With r²SCAN+rVV10, we obtain for the short-circuited Mo(110)/Pca2_1-Hf₀.₅Zr₀.₅O₂(001)/Mo(110) heterostructure (film of 8 cation layers, cation-ordered alloy, lattice-matched bcc Mo, sharp interfaces and a single domain, cubic fluorite as the P = 0 reference, upward polarization, one extra O atom between bottom-counted cation planes 2 and 3, areal density (1/79) Å⁻², no net charge in the cell, plane numbering starting at the interface P points away from) (remark: not checked against measurements) a Bader charge averaged over the cations in cation plane 7 of 2.66 e and a Bader charge averaged over the cations in cation plane 8 of 2.26 e.

Calculations on a shorted capacitor of wurtzite Al0.67Sc0.33N (0001) between Ti-ended TiN(111) electrodes (8 cation planes thick, ordered alloy with zigzag chains of the rarer cation, rock-salt TiN strained to fit the film, abrupt single-domain model, with 1 N removed and 1 O added for each outermost cation at its top interface, polarized toward the top interface, planes counted from the interface that the polarization points away from) with r²SCAN+rVV10 (remark: not checked against measurements; the electrode is strained by up to 5.6%) yield a Bader charge averaged over the cations in cation plane 7 of 2.25 e and a Bader charge averaged over the cations in cation plane 8 of 1.08 e.

Calculations on the short-circuited Mo(110)/Pca2_1-ZrO₂(001)/Mo(110) heterostructure (8 cation planes thick, bcc Mo strained to fit the film, abrupt single-domain model, polarization counted from cubic fluorite, with 1/2 O removed for each outermost cation at its top interface, polarized toward the top interface, planes counted from the interface that the polarization points away from) with r²SCAN+rVV10 (remark: not checked against measurements) yield a Bader charge averaged over the cations in cation plane 7 of 2.67 e and a Bader charge averaged over the cations in cation plane 8 of 2.07 e.

With r²SCAN+rVV10, we obtain for the short-circuited IrO₂(100)/Pca2_1-Hf₀.₅Zr₀.₅O₂(001)/IrO₂(100) heterostructure with each electrode terminated by its O plane (8 cation planes thick, ordered alloy, rutile IrO2 strained to fit the film, abrupt single-domain model, polarization counted from cubic fluorite, with 1/2 O removed for each outermost cation at its top interface, polarized away from the top interface, planes counted from the interface that the polarization points away from) (remark: not checked against measurements) a Bader charge averaged over the cations in cation plane 7 of 2.66 e and a Bader charge averaged over the cations in cation plane 8 of 2.62 e.